| Formula | Case | Theory | Remark | Computed E_LUMO − E_HOMO of the doped cell over the sampled k-points [eV] |
|---|---|---|---|---|
| AlN:Sn (P63mc, [Sn] = 3.0×10²¹ cm⁻³, 6.25% of Al sites) | non-SOC calculation, ordered array of neutral impurities, host at its undoped r2SCAN lattice constants | TASK on r2SCAN geometries | not checked against measurements; its carriers are neither clearly free nor bound | 0.039 |
| Bi-doped In2O3 (Ia-3, 6.25% of In sites substituted, 1.9×10²¹ cm⁻³) | periodically repeated neutral dopants, site with 6 O neighbors and point symmetry -3, r2SCAN lattice constants of the pristine host, no SOC | r2SCAN | not checked against measurements; another form is close in energy, and other methods may prefer it | 1.456 |
| 2H-MoS2 (P63/mmc) with Te on 6.25% of the S sites (2.3×10²¹ cm⁻³) | bulk layered crystal, periodic array of neutral dopants, at the undoped r2SCAN+rVV10 lattice, no spin-orbit coupling | HSE06 on r2SCAN+rVV10 geometries | not checked against measurements; other states lie between the host-like edges | 1.293 |
| Si:Mn (Fd-3m, [Mn] = 7.7×10²⁰ cm⁻³, 1.56% of Si sites) | neutral dopants in a periodic supercell, lattice constants fixed at the undoped r2SCAN values, -43m site symmetry, without SOC | HSE06 on r2SCAN geometries | not checked against measurements; a negative gap means that bands overlap | -0.383 |
| β-Ga2O3 (C2/m) with Se on 1.11% of the O sites (6.3×10²⁰ cm⁻³) | periodic array of neutral dopants, site beside 3 Ga (1 of them tetrahedral), at the undoped r2SCAN lattice, no spin-orbit coupling | r2SCAN | not checked against measurements; other states lie between the host-like edges | 2.315 |